Simulation summary

compound & space group & case & functional & remark & result \\
\hline
(0001) surface of β-Si$_{3}$N$_{4}$ terminated by NH$_{2}$ (6.0 nm⁻²) and NH (6.0 nm⁻²) & - & etch step (*N)2HfF2 + HF(g) + H2O(g) → (*N)HfF3 + *NH + H2O(g) (HF breaking the Hf-N back bond, with H2O as the proton's relay; once the site has reacted with 1 HF; Hf in place of the reacting Si atom; the site also has a dative bond to *NH; the site also has a dative bond to *NH2), 1.50 nm² slab model & HSE06-D3(BJ)//r²SCAN+rVV10 & not checked against measurements; other bonds change too & overall reaction energy at the best site identified (reactants and products both separated) -1.34 eV \\
aqueous Si-Ge scission with HF$_{2}$⁻ as the etching species (Si(GeH$_{3}$)(SiH$_{3}$)(OH)-GeH$_{3}$ cluster for SiGe) & - & associative pathway, 3 additional explicit waters, etchant concentration 1 mol/L & r²SCAN-D4/SMD//B3LYP-D4 & this method missed its lab check; ωB97M-V's barriers for Ge and SiGe are far above those from measured etch rates & Gibbs free energy barrier at 25 °C (largest rise from the reactants or any preceding minimum) 55.9 kJ/mol; lg(k/s⁻¹) per bond from Eyring theory at 25 °C and c(etchant) = 1 mol/L 3.0 \\
GaN & - & manganese atom occupying a gallium lattice site paired with a scandium atom occupying a gallium lattice site, charge -1, spin 5/2, about Cs symmetry, nucleus: Ga with 4 N at 1.90 to 1.97 Å, 3.18 Å from the atom with the most spin, mean of 2 alike & PBEsol on HSE06 geometries & - & C$_{Q}$(⁶⁹Ga) -11.4 MHz; net spin within the atom's Voronoi cell 0.011 electrons \\
amorphous In-Ga-Zn-O (In:Ga:Zn = 3:1:1) & - & O atom (bonded to 2 In, 1 Ga and 1 Zn; 3.17 Å from the defect) at an O vacancy (charge 0; the missing O was bonded to 4 In; nearest metals In at 1.8 Å, In at 1.9 Å, In at 2.3 Å, In at 2.8 Å and Zn at 3.8 Å) & r²SCAN & such values missed their lab check; a learned potential made the glass; the structure isn't a minimum in HSE06; includes a lasting rearrangement of the glass & ¹⁷O C_Q 1.54 MHz; η$_{Q}$ 0.64 \\
HfSiO$_{4}$ & I4$_{1}$/amd & arsenic interstitial, at the lowest point of the migration energy curve & GGA-PBEsol & a rival form or path lies close; not checked against measurements & lowest principal value of the defect elastic dipole, q = +3, Fermi energy at the valence-band maximum (expansion positive) 13.4 eV; intermediate principal double-force moment of the defect (elastic dipole, positive = expansive), charge +3, Fermi level at the top of the valence band 24.5 eV; highest principal component of the elastic dipole tensor, P$_{max}$ (charge state +3, Fermi level at the valence band maximum, positive for expansion of the host) 30.5 eV \\
gas-phase dissociation Ti(GeH3)(NMe2)3⁺ → Ti(GeH3)(NMe2)2 + NMe2⁺ (rearranged) & - & - & ωB97M-V//ωB97X-D3(BJ) & not checked against measurements & dissociation energy D_0 1.87 eV \\
the reaction RhF6* → RhF5* + F* on Rh(111) precovered with 9.9 Si per nm² & - & 1.01 nm² cell & harmonic transition-state theory on rev-vdW-DF2 & this method missed its lab check on clean surfaces' barriers; an adsorbed state may be short-lived; it may split as it lands; may be too fast, as any rise to the separated fragments isn't counted; further bonds break past the saddle & log10 k$_{f}$(200 °C) in s⁻¹ 12.7; log10 k$_{f}$(300 °C) in s⁻¹ 12.7; log10 k$_{f}$(400 °C) in s⁻¹ 12.8 \\
uncovered In$_{0.5}$Ga$_{0.5}$As (110) crystal face & - & etch step *Ga + *AsH2 + HCl(g) → *Ga-Cl + AsH3(g) (HCl turning AsH2 into AsH3, with its Cl going to Ga; once the site has reacted with 2 HCl), 1.46 nm² slab model & r²SCAN+rVV10 & its k-points omit Γ, so the gap may be too wide; the alloy is an ordered stand-in & slab LUMO energy vs. vacuum after reaction, with any gas-phase product removed -4.34 eV \\
bilayer of GaSe-type GaInS2 (S-In-Ga-S from the bottom) on GaSe-type GaInS2 (S-Ga-In-S from the bottom) in AbbA CbbC stacking & - & registry given bottom first, anions in caps & LDA & not checked against measurements & absolute VBM position (referenced to the vacuum above) -5.961 eV; conduction band minimum relative to the top vacuum level -4.424 eV \\
bare Au(111) surface & - & Cl atom (bonded to 3 Au of the surface) of the adsorbed product of the step TiCl4 → TiCl3* + Cl*, adsorption density 0.86 nm⁻² & PBEsol ΔSCF on r²SCAN+rVV10 geometries & not checked against measurements; the real surface's full reconstruction is left out; the product may have lower forms & Cl 2p3/2 BE shift (after adding the work function of the surface without adsorbates, reference: Cl attached to Ti in TiCl$_{4}$ vapor) -3.19 eV \\
unsupported (110) slab of rutile SnO$_{2}$ (space group P42/mnm) containing 6 cation layers & - & 2x1 cell, bare film, Ge-doped at 1 Sn sites, cell area 43 Å², dopants at the surface cation sites & one-shot HSE06 on r²SCAN+rVV10 orbitals and geometries & not checked against measurements; the k-mesh can miss a band edge & ionization energy of the surface near the dopants 8.62 eV; energy from the valence band maximum to the vacuum level at the far face 8.41 eV; EA (surface nearest the dopants) 6.58 eV; electron affinity χ on the far side of the film 6.36 eV; calculated band gap (counting any surface states) 2.05 eV \\
a-GaZnO (Ga:Zn = 2:1) & - & O atom (bonded to 2 Ga and 1 Zn; 1.66 Å from the defect) at an O vacancy with two H 3.4 and 5.8 Å away (charge +2; as one H on metal and a hydroxyl; the missing O was bonded to 2 Ga and 1 Zn; the metals nearest to the vacant site are Ga at 1.7 Å, Ga at 2.0 Å, Zn at 2.2 Å, Ga at 3.3 Å and Zn at 3.4 Å) & r²SCAN & not checked against measurements; a learned potential made the glass; includes a lasting rearrangement of the glass; without the cell's charged background, about 0.2 eV higher per unit of positive charge; with the core hole its sign may differ & initial-state O 1s core-level shift (CLS) from the mean O binding energy in the defect-free film 0.41 eV; defect-induced initial-state shift in the O 1s binding energy of the same atom 0.89 eV \\
amorphous In-Ga-Zn-O (In:Ga:Zn = 3:2:1) & - & Zn atom (bonded to 5 O; to 4 O without the defect; 2.39 Å from the defect) at interstitial H (charge +1; as a hydroxyl; nearest metals Zn at 2.4 Å, In at 2.5 Å, Zn at 2.5 Å, Ga at 2.6 Å and Zn at 2.7 Å) & r²SCAN & such values missed their lab check; a learned potential made the glass & C_Q (e²qQ/h) of ⁶⁷Zn 17.5 MHz; η$_{Q}$ 0.64 \\
one substitutional hydrogen atom on the molybdenum sublattice 4.6 Å below the hexagonal MoSi$_{2}$(10$\bar{1}$1) surface terminated by silicon & - & H against the vacancy wall, formation of the vacancy counted & rev-vdW-DF2 & this method missed its lab check on pure metals & replacement energy of Mo by H, with ½ H$_{2}$(g) as the H source and solid Mo as the Mo reservoir 3.44 eV \\
ferroelectric Pca2_1 ZrO$_{2}$(111) film sandwiched between Ru(0001) electrodes under short-circuit conditions & - & 6 cation planes thick, hcp Ru strained to fit the film, abrupt single-domain model, polarization counted from cubic fluorite, with 1/2 O removed for each outermost cation at its top interface & TASK on r²SCAN+rVV10 geometries & not checked against measurements & ferroelectric modulation of the two-interface mean electron barrier (P↑ minus P↓) -0.16 eV \\
a single Bi adatom at an A step (with a square microfacet) of Zn(0001) & - & - & r²SCAN+rVV10 & - & nearest-neighbor Zn distance at the step foot 2.76 angstrom; q$_{Bader}$ at the step foot -0.12 e; magnitude of the Hirshfeld spin moment at the step's foot 0.00 Bohr magnetons \\
ZnSe & - & aluminum atom occupying a zinc lattice site paired with a zinc vacancy, charge -1, atom: Se with 1 Al at 2.35 Å and 2 Zn at 2.44 Å, 2.4 Å from the defect & PBEsol ΔSCF on r²SCAN geometries & such values missed their lab check, which had only other elements & binding-energy shift of the Se 3d photoemission peak from its position in the defect-free material -0.52 eV \\
Co/Al(110) (single adatom) & - & - & transition-state theory on r²SCAN+rVV10 & this method missed its lab check on barriers; the adatom is metastable, as it's lower once it enters or rearranges the surface; the prefactor is assumed, and may be tenfold off & k$_{hop}$,2 per path, second-easiest direction (T = 25 °C) 3.1e-17 s⁻¹; k$_{hop}$,2 per path, second-easiest direction (T = 100 °C) 2.4e-11 s⁻¹; k$_{hop}$,2 per path, second-easiest direction (T = 250 °C) 0.00012 s⁻¹; k$_{hop}$,2 per path, second-easiest direction (T = 400 °C) 0.66 s⁻¹ \\
gaseous MgCp(OSiMe3) & - & name: (cyclopentadienyl)(trimethylsiloxo)magnesium & binary-encounter-Bethe (BEB) theory on G0W0 levels//ωB97X-D3(BJ) & this method missed its lab check & maximum total electron ionization cross section σ$_{max}$ 29.3 Å² \\
the reaction MoCl5* + SiI3* → MoCl4* + SiClI3* on Si-terminated Mo5Si3(110) & - & - & harmonic transition-state theory on rev-vdW-DF2 & this method missed its lab check on barriers; the saddle has no imaginary mode on a rigid slab; further bonds break past the saddle & log10 of the forward rate constant in s⁻¹ at 200 °C, per site at unit coverages 2.0; log10 of the forward rate constant in s⁻¹ at 300 °C, per site at unit coverages 3.8; log10 of the forward rate constant in s⁻¹ at 400 °C, per site at unit coverages 5.0 \\
bare (0001) surface of α-Al$_{2}$O$_{3}$ & - & surface Al atom (bonded to 3 O, and to C of the adsorbate; 0.3 Å above the adsorbate-free surface's top heavy atom) beside intact adsorbed BMe3, adsorption density 0.73 nm⁻² & PBEsol ΔSCF on r²SCAN+rVV10 geometries & its lab check passed, but had no case like this & Al 2p3/2 core-level shift with respect to the substrate line 0.42 eV \\
clean mixed-dimer GaP(001)-2×4 & - & reaction H2S(g) → SH* + H* (dissociative adsorption; SH goes to the Ga atom and H to the P atom) at the two atoms of one dimer (bare Ga and bare P), lateral cell size 2.36 nm² & transition-state theory on RPBE//r²SCAN+rVV10 & r2SCAN+rVV10 missed its lab check on barriers & log10 of the barrier-crossing rate in s⁻¹ per vacant site from the gas phase at 400 °C and 1 Torr 1.4; log10 of the barrier-crossing rate in s⁻¹ per vacant site from the gas phase at 550 °C and 1 Torr 1.7; log10 of the barrier-crossing rate in s⁻¹ per vacant site from the gas phase at 700 °C and 1 Torr 1.9 \\
amorphous In-Ga-Zn-O (In:Ga:Zn = 1:3:2) & - & nearest metal to an H on metal at interstitial H (charge -1) & HSE06 on r²SCAN geometries & such values missed their lab check; a learned potential made the glass; some sites aren't minima in HSE06; some sites include a lasting rearrangement of the glass; most sites probably have a lower form & mean absolute ⁶⁷Zn quadrupolar coupling constant C_Q over 14 sites where that atom is Zn 22.9 MHz; minimum magnitude of the ⁶⁷Zn quadrupolar coupling constant C_Q over 14 sites where that atom is Zn 6.6 MHz; ⁶⁷Zn C_Q magnitude (max of 14 Zn sites) 37.6 MHz; spread (1 s.d.) in the absolute value of the nuclear quadrupole coupling constant C_Q of ⁶⁷Zn among 14 sites where the atom is zinc 9.2 MHz; magnitude of the ⁶⁷Zn quadrupole coupling constant C_Q (e²qQ/h), mean of 11 sites bonded to 3 O and 1 H 23.4 MHz; magnitude of the ⁶⁷Zn quadrupole coupling constant C_Q (e²qQ/h), mean of 3 sites bonded to 4 O and 1 H 21.3 MHz \\
BN & F$\bar{4}$3m & N primary knock-on atom (PKA), PKA coordinated by 4 B, 184-atom supercell, 0 K, recoil about 3° off [100] and 52° from the direction to a bonded neighbor, impact parameter 0.2 Å with the N atom 3.6 Å ahead, single trajectory, PKA energy 29.7 eV & r²SCAN molecular dynamics & - & number of surviving B vacancies 0.00; number of surviving N vacancies 1; final N$_{int}$ + N$_{off}$-site + N$_{antisite}$ 2; like-atom replacement count 0.00; final PKA distance d$_{final}$ from its starting site 3.0 angstrom \\